Relaxed structures from a DFT study of the reaction N-Ti(C5H5)(NMe2)2* + NH3 → N-Ti(C5H5)(NH2)(NMe2)* + HNMe2 (co-reactant's ligand exchange; following N-H* + TiCp(NMe2)3 → N-Ti(C5H5)(NMe2)2* + HNMe2; the grafted Ti is bonded to one N of the surface) on TiN(111), with a full layer of NH in the places of the next N

They can include metastable forms and reference structures, such as a clean host or a free molecule. Learned potentials proposed many of the starting structures, and made any amorphous part.

A slab (C9H31N51O12Ti49), relaxed in r2SCAN+rVV10 with the first 48 atoms held:
152
Lattice="10.3475 0 0 -5.1737 8.9612 0 0 0 27.5" pbc="T T F"
O 1.725 0 6
O 6.898 0 6
O -0.862 1.494 6
O 4.312 1.494 6
O 1.725 2.987 6
O 6.898 2.987 6
O -0.862 4.481 6
O 4.312 4.481 6
O -3.449 5.974 6
O 1.725 5.974 6
O -0.862 7.468 6
O 4.312 7.468 6
Ti 3.449 0 6.95
Ti 8.623 0 6.95
Ti 0.862 1.494 6.95
Ti 6.036 1.494 6.95
Ti -1.725 2.987 6.95
Ti 3.449 2.987 6.95
Ti 0.862 4.481 6.95
Ti 6.036 4.481 6.95
Ti -1.725 5.974 6.95
Ti 3.449 5.974 6.95
Ti -4.312 7.468 6.95
Ti 0.862 7.468 6.95
N 0 0 8.17
N 5.174 0 8.17
N 2.587 1.494 8.17
N 7.761 1.494 8.17
N 0 2.987 8.17
N 5.174 2.987 8.17
N -2.587 4.481 8.17
N 2.587 4.481 8.17
N 0 5.974 8.17
N 5.174 5.974 8.17
N -2.587 7.468 8.17
N 2.587 7.468 8.17
Ti 1.725 0 9.389
Ti 6.898 0 9.389
Ti -0.862 1.494 9.389
Ti 4.312 1.494 9.389
Ti 1.725 2.987 9.389
Ti 6.898 2.987 9.389
Ti -0.862 4.481 9.389
Ti 4.312 4.481 9.389
Ti -3.449 5.974 9.389
Ti 1.725 5.974 9.389
Ti -0.862 7.468 9.389
Ti 4.312 7.468 9.389
N 3.452 0.001 10.609
N 0.86 1.492 10.611
N 6.037 1.494 10.614
N 3.448 2.991 10.61
N 8.623 2.983 10.611
N 0.863 4.48 10.612
N 6.035 4.483 10.608
N -1.72 5.973 10.608
N 3.447 5.979 10.613
N -4.313 7.47 10.607
N 0.866 7.467 10.613
N 3.446 8.96 10.615
Ti 2.59 1.499 11.825
Ti 7.766 1.489 11.85
Ti 0 2.986 11.834
Ti 5.174 2.995 11.822
Ti 2.588 4.487 11.839
Ti 7.761 4.478 11.82
Ti 0.002 5.977 11.835
Ti 5.172 5.976 11.828
Ti -2.588 7.466 11.815
Ti 0.005 8.956 11.837
Ti 5.168 8.959 11.84
Ti 2.58 7.471 11.853
N 1.726 0.001 13.035
N 4.307 1.5 13.037
N 6.899 2.991 13.044
N -0.862 4.478 13.044
N -3.446 5.969 13.033
N -0.848 7.466 13.05
N 9.481 1.485 13.066
N 1.725 2.985 13.051
N 4.308 4.489 13.052
N 1.724 5.984 13.065
N 4.303 7.468 13.056
N 1.727 8.953 13.071
Ti -4.303 7.461 14.248
Ti 0.852 1.491 14.293
Ti 6.026 1.492 14.258
Ti -1.723 2.993 14.29
Ti 3.444 2.986 14.298
Ti 0.88 4.485 14.275
Ti 6.038 4.478 14.276
Ti -1.722 5.979 14.263
Ti 3.463 5.988 14.298
Ti -1.743 8.942 14.263
Ti 3.442 8.959 14.337
Ti 0.882 7.472 14.35
N 5.152 0.013 15.323
N 2.589 1.481 15.349
N 5.174 2.981 15.35
N 2.593 4.463 15.327
N 5.192 5.977 15.349
N -2.586 7.463 15.326
N -5.15 8.949 15.342
N 7.747 1.511 15.354
N -0.001 2.992 15.353
N -2.585 4.486 15.353
N 0.001 5.962 15.366
N 2.601 7.477 15.503
H 4.953 0.112 16.309
H 2.644 4.699 16.318
H -2.643 7.397 16.348
H -5.056 8.764 16.334
H 2.598 1.472 16.365
H 7.655 1.609 16.358
H 0.043 3.039 16.365
H 5.179 3.004 16.364
H -2.603 4.54 16.367
H -0.143 5.828 16.36
H 5.29 6.009 16.358
H 9.383 1.204 17.185
Ti 2.52 7.436 17.401
H 6.037 1.133 17.482
H -0.05 7.528 17.459
H 4.265 4.181 17.902
H 1.8 3.722 17.99
H 0.689 5.093 18.118
N 2.728 5.624 18.084
C 9.454 0.874 18.218
C 5.983 0.454 18.322
H 4.809 5.816 18.329
C 0.517 7.996 18.261
C 1.659 4.716 18.447
N -2.947 7.461 18.398
H -3.835 7.949 18.447
N 3.83 8.466 18.381
H 0.156 0.989 18.539
C 4.012 5.085 18.481
H -2.221 8.105 18.698
H 8.853 1.546 18.851
H -2.979 6.731 19.101
H 1.61 4.572 19.537
H 4.016 4.802 19.545
C 0.477 7.542 19.624
C 6.14 0.805 19.654
C 3.959 8.104 19.787
H 0.262 6.533 19.943
H 6.396 1.791 20.02
H 3.546 7.118 19.991
H 5.015 8.118 20.1
H 3.417 8.824 20.416
C 0.757 8.613 20.455
H 0.836 8.573 21.533

A slab (C9H31N51O12Ti49), relaxed in r2SCAN+rVV10 with the first 48 atoms held:
152
Lattice="10.3475 0 0 -5.1737 8.9612 0 0 0 27.5" pbc="T T F"
O 1.725 0 6
O 6.898 0 6
O -0.862 1.494 6
O 4.312 1.494 6
O 1.725 2.987 6
O 6.898 2.987 6
O -0.862 4.481 6
O 4.312 4.481 6
O -3.449 5.974 6
O 1.725 5.974 6
O -0.862 7.468 6
O 4.312 7.468 6
Ti 3.449 0 6.95
Ti 8.623 0 6.95
Ti 0.862 1.494 6.95
Ti 6.036 1.494 6.95
Ti -1.725 2.987 6.95
Ti 3.449 2.987 6.95
Ti 0.862 4.481 6.95
Ti 6.036 4.481 6.95
Ti -1.725 5.974 6.95
Ti 3.449 5.974 6.95
Ti -4.312 7.468 6.95
Ti 0.862 7.468 6.95
N 0 0 8.17
N 5.174 0 8.17
N 2.587 1.494 8.17
N 7.761 1.494 8.17
N 0 2.987 8.17
N 5.174 2.987 8.17
N -2.587 4.481 8.17
N 2.587 4.481 8.17
N 0 5.974 8.17
N 5.174 5.974 8.17
N -2.587 7.468 8.17
N 2.587 7.468 8.17
Ti 1.725 0 9.389
Ti 6.898 0 9.389
Ti -0.862 1.494 9.389
Ti 4.312 1.494 9.389
Ti 1.725 2.987 9.389
Ti 6.898 2.987 9.389
Ti -0.862 4.481 9.389
Ti 4.312 4.481 9.389
Ti -3.449 5.974 9.389
Ti 1.725 5.974 9.389
Ti -0.862 7.468 9.389
Ti 4.312 7.468 9.389
N 0.858 1.491 10.61
N 6.038 1.49 10.611
N 3.447 2.991 10.606
N 8.624 2.982 10.611
N 0.862 4.481 10.613
N 6.035 4.485 10.605
N -1.719 5.974 10.61
N 3.446 5.983 10.614
N -4.312 7.47 10.611
N 0.868 7.467 10.615
N -1.721 8.96 10.609
N 3.447 8.957 10.616
Ti 10.337 0.003 11.845
Ti 2.585 1.499 11.82
Ti 7.765 1.485 11.845
Ti -0.001 2.987 11.831
Ti 5.177 2.99 11.804
Ti 2.592 4.489 11.831
Ti 7.757 4.48 11.82
Ti 0.004 5.982 11.844
Ti 5.168 5.973 11.829
Ti -2.585 7.467 11.823
Ti 0.006 8.952 11.839
Ti 2.586 7.471 11.864
N 1.727 0.003 13.039
N 4.306 1.5 13.022
N 1.722 2.981 13.041
N 6.899 2.995 13.033
N -0.865 4.475 13.04
N 4.306 4.492 13.043
N -3.444 5.971 13.035
N 9.478 1.477 13.074
N 1.73 5.987 13.071
N -0.844 7.468 13.064
N 4.298 7.469 13.066
N 1.733 8.949 13.077
Ti 6.028 1.507 14.221
Ti 6.037 7.461 14.243
Ti 0.865 1.481 14.303
Ti -1.714 2.985 14.286
Ti 3.448 2.989 14.267
Ti 0.878 4.477 14.254
Ti 6.037 4.48 14.266
Ti -1.715 5.969 14.275
Ti 3.435 6.009 14.337
Ti -1.733 8.954 14.269
Ti 0.887 7.481 14.365
Ti 3.432 8.948 14.38
N 5.153 0.044 15.321
N 2.596 1.496 15.334
N 0.005 2.992 15.348
N 5.171 2.988 15.339
N -2.588 4.481 15.349
N 2.581 4.463 15.329
N -0.007 5.944 15.341
N 5.197 5.977 15.309
N -2.586 7.465 15.342
N -5.144 8.949 15.349
N 7.732 1.521 15.352
N 2.607 7.462 15.596
H 5.092 0.306 16.294
H 7.518 1.616 16.337
H 2.67 4.505 16.337
H 0.034 5.749 16.333
H 5.173 5.971 16.316
H 5.222 8.743 16.346
H 2.661 1.5 16.353
H 0.066 3.015 16.361
H 5.139 2.979 16.355
H 7.741 4.482 16.364
H -2.632 7.414 16.355
H -0.327 7.54 17.041
H 9.207 1.286 17.066
Ti 2.766 7.333 17.577
H 5.512 4.665 17.8
H 2.016 0.102 17.919
C 0.314 7.584 17.904
H 6.056 0.783 18.032
C 9.419 1.006 18.093
H 3.54 3.52 18.14
N 3.653 5.631 18.121
H 5.624 6.415 18.091
H 0.073 1.394 18.336
H 1.995 4.327 18.344
N 4.196 8.525 18.279
N 2.742 0.667 18.35
C 5.082 5.508 18.365
C 0.956 8.735 18.417
H 3.536 0.055 18.514
C 3.051 4.396 18.592
H 0.357 5.473 18.559
C 0.702 6.487 18.69
H 8.711 1.524 18.765
H 2.394 0.944 19.261
H 5.287 5.306 19.429
C 4.708 8.241 19.616
H -4.541 8.277 19.632
C 1.692 8.345 19.56
H 3.155 4.281 19.686
C 1.553 6.959 19.721
H 4.401 7.26 19.971
H 7.453 0.041 20.18
H 9.531 0.025 20.345
H 2.028 6.355 20.48

A slab (C9H28N50O12Ti49), relaxed in r2SCAN+rVV10 with the first 48 atoms held:
148
Lattice="10.3475 0 0 -5.1737 8.9612 0 0 0 27.5" pbc="T T F"
O 1.725 0 6
O 6.898 0 6
O -0.862 1.494 6
O 4.312 1.494 6
O 1.725 2.987 6
O 6.898 2.987 6
O -0.862 4.481 6
O 4.312 4.481 6
O -3.449 5.974 6
O 1.725 5.974 6
O -0.862 7.468 6
O 4.312 7.468 6
Ti 3.449 0 6.95
Ti 8.623 0 6.95
Ti 0.862 1.494 6.95
Ti 6.036 1.494 6.95
Ti -1.725 2.987 6.95
Ti 3.449 2.987 6.95
Ti 0.862 4.481 6.95
Ti 6.036 4.481 6.95
Ti -1.725 5.974 6.95
Ti 3.449 5.974 6.95
Ti -4.312 7.468 6.95
Ti 0.862 7.468 6.95
N 0 0 8.17
N 5.174 0 8.17
N 2.587 1.494 8.17
N 7.761 1.494 8.17
N 0 2.987 8.17
N 5.174 2.987 8.17
N -2.587 4.481 8.17
N 2.587 4.481 8.17
N 0 5.974 8.17
N 5.174 5.974 8.17
N -2.587 7.468 8.17
N 2.587 7.468 8.17
Ti 1.725 0 9.389
Ti 6.898 0 9.389
Ti -0.862 1.494 9.389
Ti 4.312 1.494 9.389
Ti 1.725 2.987 9.389
Ti 6.898 2.987 9.389
Ti -0.862 4.481 9.389
Ti 4.312 4.481 9.389
Ti -3.449 5.974 9.389
Ti 1.725 5.974 9.389
Ti -0.862 7.468 9.389
Ti 4.312 7.468 9.389
N 3.452 0 10.609
N 0.86 1.493 10.611
N 6.037 1.493 10.613
N 3.448 2.99 10.61
N 8.623 2.983 10.611
N 0.863 4.481 10.613
N 6.035 4.482 10.609
N -1.72 5.974 10.609
N 3.448 5.979 10.613
N -4.312 7.469 10.607
N 0.866 7.467 10.613
N 3.446 8.96 10.614
Ti 2.59 1.498 11.825
Ti 7.764 1.49 11.846
Ti -0.001 2.989 11.833
Ti 5.173 2.991 11.825
Ti -2.586 4.481 11.824
Ti 2.589 4.487 11.836
Ti 0.001 5.98 11.837
Ti 5.174 5.976 11.83
Ti -2.588 7.465 11.817
Ti 0.005 8.955 11.837
Ti 5.17 8.959 11.838
Ti 2.581 7.469 11.851
N 1.727 0.001 13.035
N 4.308 1.501 13.04
N 1.725 2.985 13.049
N 6.899 2.99 13.044
N -0.862 4.479 13.046
N -3.444 5.971 13.039
N 9.481 1.485 13.062
N 4.308 4.489 13.052
N 1.723 5.984 13.063
N -0.848 7.465 13.054
N 4.303 7.467 13.054
N 1.726 8.953 13.07
Ti -4.304 7.461 14.246
Ti 0.853 1.49 14.29
Ti 6.027 1.493 14.261
Ti -1.724 2.989 14.288
Ti 3.441 2.99 14.301
Ti 0.875 4.484 14.272
Ti 6.037 4.478 14.275
Ti -1.72 5.975 14.272
Ti 3.461 5.988 14.299
Ti -1.736 8.952 14.257
Ti 3.444 8.956 14.331
Ti 0.887 7.473 14.354
N 5.152 0.011 15.328
N 2.587 1.483 15.347
N 7.751 1.51 15.35
N -0.001 2.99 15.348
N 5.176 2.982 15.349
N 2.589 4.464 15.326
N 5.189 5.977 15.348
N -2.587 7.466 15.342
N -5.149 8.949 15.333
N -2.585 4.482 15.354
N 0.003 5.964 15.369
N 2.602 7.479 15.501
H 4.992 0.088 16.323
H 2.603 4.715 16.316
H 5.272 8.764 16.326
H 2.577 1.48 16.363
H 7.647 1.564 16.357
H 0.027 3.025 16.362
H 5.179 3.013 16.363
H 7.75 4.489 16.369
H -0.097 5.851 16.371
H 5.271 6.012 16.357
H -2.605 7.476 16.357
H 9.343 1.195 17.233
H 6.019 1.222 17.439
Ti 2.593 7.414 17.415
H 0.005 7.608 17.652
H 4.028 3.963 17.841
H 1.54 3.791 17.952
N 2.675 5.574 18.059
C 9.594 0.782 18.207
H 0.592 5.265 18.214
H 4.778 5.528 18.216
C 6.129 0.576 18.298
H 0.337 0.864 18.34
C 0.682 8.116 18.337
N 3.981 8.368 18.342
C 3.908 4.898 18.412
C 1.535 4.771 18.457
H 9.12 1.4 18.985
H 1.54 4.58 19.54
H 3.926 4.631 19.479
C 6.493 0.981 19.573
C 0.877 7.713 19.705
C 4.357 7.895 19.667
H 5.451 7.83 19.759
H 6.781 1.985 19.855
H 3.925 6.922 19.888
H 0.72 6.72 20.096
H 3.994 8.594 20.432
C 1.274 8.82 20.436
H 1.527 8.823 21.488

A slab (C7H24N50O12Ti49), relaxed in r2SCAN+rVV10 with the first 48 atoms held:
142
Lattice="10.3475 0 0 -5.1737 8.9612 0 0 0 27.5" pbc="T T F"
O 1.725 0 6
O 6.898 0 6
O -0.862 1.494 6
O 4.312 1.494 6
O 1.725 2.987 6
O 6.898 2.987 6
O -0.862 4.481 6
O 4.312 4.481 6
O -3.449 5.974 6
O 1.725 5.974 6
O -0.862 7.468 6
O 4.312 7.468 6
Ti 3.449 0 6.95
Ti 8.623 0 6.95
Ti 0.862 1.494 6.95
Ti 6.036 1.494 6.95
Ti -1.725 2.987 6.95
Ti 3.449 2.987 6.95
Ti 0.862 4.481 6.95
Ti 6.036 4.481 6.95
Ti -1.725 5.974 6.95
Ti 3.449 5.974 6.95
Ti -4.312 7.468 6.95
Ti 0.862 7.468 6.95
N 0 0 8.17
N 5.174 0 8.17
N 2.587 1.494 8.17
N 7.761 1.494 8.17
N 0 2.987 8.17
N 5.174 2.987 8.17
N -2.587 4.481 8.17
N 2.587 4.481 8.17
N 0 5.974 8.17
N 5.174 5.974 8.17
N -2.587 7.468 8.17
N 2.587 7.468 8.17
Ti 1.725 0 9.389
Ti 6.898 0 9.389
Ti -0.862 1.494 9.389
Ti 4.312 1.494 9.389
Ti 1.725 2.987 9.389
Ti 6.898 2.987 9.389
Ti -0.862 4.481 9.389
Ti 4.312 4.481 9.389
Ti -3.449 5.974 9.389
Ti 1.725 5.974 9.389
Ti -0.862 7.468 9.389
Ti 4.312 7.468 9.389
N 3.453 0 10.611
N 0.861 1.492 10.609
N 6.035 1.493 10.611
N 3.449 2.991 10.611
N 8.622 2.983 10.609
N 0.864 4.482 10.613
N 6.034 4.483 10.609
N -1.719 5.974 10.61
N 3.448 5.98 10.614
N -4.312 7.467 10.61
N 0.867 7.468 10.615
N 3.445 8.958 10.614
Ti 2.585 1.497 11.825
Ti 7.76 1.491 11.837
Ti -0.001 2.986 11.822
Ti 5.175 2.991 11.826
Ti -2.585 4.479 11.821
Ti 2.595 4.491 11.838
Ti 0.001 5.982 11.842
Ti 5.168 5.971 11.836
Ti -2.585 7.465 11.822
Ti 0.006 8.956 11.841
Ti 5.169 8.96 11.833
Ti 2.585 7.467 11.855
N 1.728 0.004 13.038
N 4.308 1.499 13.038
N 1.721 2.978 13.041
N 6.898 2.994 13.041
N -0.867 4.479 13.039
N -3.444 5.973 13.037
N 9.48 1.484 13.055
N 4.305 4.494 13.063
N 1.731 5.986 13.069
N -0.846 7.466 13.063
N 4.301 7.463 13.057
N 1.73 8.951 13.068
Ti 6.037 1.499 14.248
Ti 0.866 4.474 14.243
Ti -4.309 7.479 14.241
Ti 0.853 1.481 14.305
Ti -1.727 2.991 14.275
Ti 3.452 2.989 14.285
Ti 6.036 4.484 14.275
Ti -1.72 5.977 14.284
Ti 3.449 5.994 14.347
Ti -1.723 8.956 14.27
Ti 3.441 8.956 14.319
Ti 0.89 7.467 14.356
N 0.022 0.001 15.315
N 5.162 0.027 15.333
N 2.592 1.491 15.349
N 7.748 1.51 15.346
N -0.001 2.992 15.342
N 2.569 4.454 15.326
N -0.004 5.947 15.348
N -2.587 7.466 15.342
N 5.175 2.985 15.351
N -2.587 4.483 15.355
N 5.2 5.986 15.357
N 2.606 7.471 15.543
H 5.134 0.201 16.326
H 2.468 4.494 16.336
H 0.021 5.784 16.347
H 5.403 6.106 16.342
H 5.031 8.722 16.309
H 2.578 1.483 16.364
H 7.687 1.56 16.355
H -0.008 3.007 16.356
H 5.196 2.966 16.366
H -2.587 4.485 16.37
H -2.646 7.479 16.355
H 4.052 5.057 17.232
H -0.259 7.513 17.277
Ti 2.801 7.327 17.47
H 0.132 1.311 17.797
H 8.722 1.308 17.943
N 3.467 5.568 17.886
N 4.445 8.354 17.971
H 6.213 0.782 18.062
C 0.47 7.581 18.067
C 9.629 0.809 18.285
H 5.692 6.695 18.336
H -3.817 8.266 18.264
C 1.164 8.751 18.474
C 5.611 7.751 18.589
H 3.346 5.038 18.736
H 0.618 5.483 18.775
C 0.924 6.515 18.864
H 9.725 0.986 19.368
C 2.008 8.4 19.553
H 5.577 7.829 19.689
C 1.873 7.023 19.783
H 7.844 0.104 20.083
H 2.432 6.45 20.508

A slab (C7H24N50O12Ti49), relaxed in r2SCAN+rVV10 with the first 48 atoms held:
142
Lattice="10.3475 0 0 -5.1737 8.9612 0 0 0 27.5" pbc="T T F"
O 1.725 0 6
O 6.898 0 6
O -0.862 1.494 6
O 4.312 1.494 6
O 1.725 2.987 6
O 6.898 2.987 6
O -0.862 4.481 6
O 4.312 4.481 6
O -3.449 5.974 6
O 1.725 5.974 6
O -0.862 7.468 6
O 4.312 7.468 6
Ti 3.449 0 6.95
Ti 8.623 0 6.95
Ti 0.862 1.494 6.95
Ti 6.036 1.494 6.95
Ti -1.725 2.987 6.95
Ti 3.449 2.987 6.95
Ti 0.862 4.481 6.95
Ti 6.036 4.481 6.95
Ti -1.725 5.974 6.95
Ti 3.449 5.974 6.95
Ti -4.312 7.468 6.95
Ti 0.862 7.468 6.95
N 0 0 8.17
N 5.174 0 8.17
N 2.587 1.494 8.17
N 7.761 1.494 8.17
N 0 2.987 8.17
N 5.174 2.987 8.17
N -2.587 4.481 8.17
N 2.587 4.481 8.17
N 0 5.974 8.17
N 5.174 5.974 8.17
N -2.587 7.468 8.17
N 2.587 7.468 8.17
Ti 1.725 0 9.389
Ti 6.898 0 9.389
Ti -0.862 1.494 9.389
Ti 4.312 1.494 9.389
Ti 1.725 2.987 9.389
Ti 6.898 2.987 9.389
Ti -0.862 4.481 9.389
Ti 4.312 4.481 9.389
Ti -3.449 5.974 9.389
Ti 1.725 5.974 9.389
Ti -0.862 7.468 9.389
Ti 4.312 7.468 9.389
N 0.86 1.491 10.61
N 6.036 1.491 10.612
N 3.449 2.99 10.609
N 8.621 2.984 10.608
N 0.863 4.484 10.61
N 6.032 4.483 10.609
N -1.721 5.976 10.609
N 3.448 5.98 10.614
N -4.313 7.469 10.609
N 0.868 7.468 10.614
N -1.721 8.96 10.612
N 3.446 8.958 10.614
Ti 2.588 1.497 11.825
Ti 7.759 1.492 11.84
Ti -0.001 2.994 11.817
Ti 5.174 2.984 11.823
Ti -2.587 4.48 11.82
Ti 2.588 4.483 11.831
Ti -0.001 5.982 11.837
Ti 5.172 5.981 11.837
Ti -2.592 7.465 11.825
Ti 0.008 8.953 11.841
Ti 5.171 8.954 11.841
Ti 2.584 7.471 11.861
N 4.312 1.501 13.045
N 9.48 1.484 13.044
N 1.726 2.989 13.042
N 6.897 2.984 13.041
N -0.859 4.482 13.04
N 4.305 4.487 13.045
N -3.446 5.977 13.043
N -3.452 8.958 13.042
N 1.724 5.983 13.063
N -0.848 7.466 13.054
N 4.307 7.466 13.07
N 1.726 8.954 13.078
Ti 6.048 4.475 14.25
Ti 0.859 1.501 14.268
Ti 6.039 1.49 14.287
Ti -1.719 2.992 14.26
Ti 3.452 2.998 14.304
Ti 0.877 4.482 14.274
Ti -1.725 5.977 14.271
Ti 3.455 5.986 14.305
Ti -4.314 7.47 14.291
Ti 3.439 8.943 14.324
Ti -1.738 8.958 14.252
Ti 0.89 7.465 14.36
N 0.016 0.027 15.335
N 5.147 0.006 15.335
N 2.589 1.489 15.338
N 7.771 1.515 15.345
N -0.005 2.986 15.34
N -2.583 4.48 15.341
N 2.593 4.46 15.32
N 5.191 5.96 15.349
N 5.18 2.989 15.355
N -0.006 5.962 15.362
N -2.585 7.469 15.355
N 2.592 7.45 15.534
H 4.958 0 16.327
H 10.292 0.09 16.346
H 7.88 1.587 16.349
H 2.594 4.727 16.321
H 5.207 5.731 16.336
H 2.567 1.496 16.353
H -0.011 3.004 16.354
H 5.176 3.024 16.37
H 7.752 4.469 16.356
H -0.076 5.887 16.369
H -2.58 7.469 16.37
H 5.293 7.373 17.164
H 6.295 0.953 17.251
Ti 2.74 7.337 17.471
H 1.304 3.739 17.876
N 4.597 7.587 17.872
N 2.591 5.404 17.98
C 6.584 0.292 18.05
H 3.677 3.597 18.091
H 0.48 5.289 18.099
H -0.212 7.716 18.058
H 4.661 5.077 18.207
C 1.373 4.723 18.368
C 3.711 4.627 18.484
C 0.713 8.091 18.474
H 8.496 1.178 18.746
H 5.036 7.972 18.695
C 7.736 0.416 18.847
H 1.337 4.538 19.454
H 3.685 4.55 19.584
C 1.424 7.535 19.562
C 2.569 8.315 19.781
H 1.159 6.643 20.104
H 3.339 8.109 20.509

A slab (C7H24N50O12Ti49), relaxed in r2SCAN+rVV10 with the first 48 atoms held:
142
Lattice="10.3475 0 0 -5.1737 8.9612 0 0 0 27.5" pbc="T T F"
O 1.725 0 6
O 6.898 0 6
O -0.862 1.494 6
O 4.312 1.494 6
O 1.725 2.987 6
O 6.898 2.987 6
O -0.862 4.481 6
O 4.312 4.481 6
O -3.449 5.974 6
O 1.725 5.974 6
O -0.862 7.468 6
O 4.312 7.468 6
Ti 3.449 0 6.95
Ti 8.623 0 6.95
Ti 0.862 1.494 6.95
Ti 6.036 1.494 6.95
Ti -1.725 2.987 6.95
Ti 3.449 2.987 6.95
Ti 0.862 4.481 6.95
Ti 6.036 4.481 6.95
Ti -1.725 5.974 6.95
Ti 3.449 5.974 6.95
Ti -4.312 7.468 6.95
Ti 0.862 7.468 6.95
N 0 0 8.17
N 5.174 0 8.17
N 2.587 1.494 8.17
N 7.761 1.494 8.17
N 0 2.987 8.17
N 5.174 2.987 8.17
N -2.587 4.481 8.17
N 2.587 4.481 8.17
N 0 5.974 8.17
N 5.174 5.974 8.17
N -2.587 7.468 8.17
N 2.587 7.468 8.17
Ti 1.725 0 9.389
Ti 6.898 0 9.389
Ti -0.862 1.494 9.389
Ti 4.312 1.494 9.389
Ti 1.725 2.987 9.389
Ti 6.898 2.987 9.389
Ti -0.862 4.481 9.389
Ti 4.312 4.481 9.389
Ti -3.449 5.974 9.389
Ti 1.725 5.974 9.389
Ti -0.862 7.468 9.389
Ti 4.312 7.468 9.389
N 3.454 0 10.608
N 0.86 1.492 10.609
N 6.039 1.493 10.612
N 3.45 2.992 10.609
N 8.623 2.984 10.612
N 0.863 4.483 10.609
N 6.035 4.482 10.609
N -1.721 5.975 10.61
N 3.445 5.978 10.614
N 0.867 7.469 10.614
N 6.034 7.469 10.61
N 3.447 8.957 10.614
Ti 5.177 0.002 11.84
Ti 10.342 0.004 11.836
Ti 2.589 1.494 11.82
Ti 7.765 1.483 11.842
Ti 0.006 2.991 11.825
Ti 5.179 2.986 11.823
Ti -2.588 4.483 11.825
Ti 2.584 4.486 11.838
Ti 0.008 5.973 11.841
Ti 5.172 5.975 11.831
Ti -2.591 7.472 11.816
Ti 2.586 7.472 11.862
N 4.316 1.493 13.041
N 1.721 2.986 13.044
N 6.892 2.99 13.045
N -0.858 4.481 13.043
N 4.309 4.49 13.045
N 6.896 5.974 13.042
N -0.852 7.467 13.043
N -3.452 8.959 13.039
N 9.48 1.48 13.054
N 1.728 5.976 13.07
N 4.304 7.473 13.063
N 1.73 8.957 13.078
Ti 3.45 2.974 14.25
Ti 0.861 1.497 14.27
Ti 6.039 1.49 14.287
Ti -1.714 2.999 14.252
Ti 0.864 4.485 14.292
Ti 6.027 4.486 14.305
Ti -1.728 5.981 14.267
Ti 3.438 5.977 14.305
Ti 0.885 7.469 14.325
Ti 6.03 7.458 14.272
Ti -1.73 8.959 14.259
Ti 3.44 8.938 14.359
N 5.15 0.002 15.343
N 2.586 1.489 15.34
N 7.77 1.52 15.336
N -2.584 4.478 15.339
N 2.593 4.459 15.348
N -0.03 5.974 15.335
N 5.19 5.96 15.322
N -2.581 7.472 15.341
N 0.014 -0.001 15.362
N -0.001 2.986 15.356
N 5.169 2.983 15.356
N 2.599 7.456 15.533
H 7.873 1.678 16.328
H 2.791 4.333 16.334
H -0.051 6.061 16.346
H 4.964 6.109 16.321
H -0.15 8.909 16.346
H 0.114 0.016 16.369
H 2.599 1.494 16.355
H -0.006 2.972 16.371
H 5.143 3.007 16.37
H -2.582 4.5 16.354
H -2.594 7.482 16.355
H 1.327 5.06 17.15
H 6.367 1 17.238
Ti 2.609 7.269 17.47
N 1.489 5.764 17.863
H -3.902 6.816 17.881
C 6.774 0.413 18.043
N 4.37 6.47 17.986
H 8.912 1.056 18.112
H 5.436 4.651 18.085
H 5.471 8.272 18.134
H 3.666 4.495 18.194
C 5.549 7.213 18.383
C 8.117 0.434 18.501
C 4.515 5.112 18.48
H 0.937 5.57 18.685
H -0.137 8.147 18.679
C 0.898 8.429 18.812
H 5.732 7.139 19.468
H 4.591 5.088 19.579
C 3.043 8.492 19.584
C 1.792 7.886 19.766
H 3.936 8.271 20.145
H 1.568 7.109 20.482
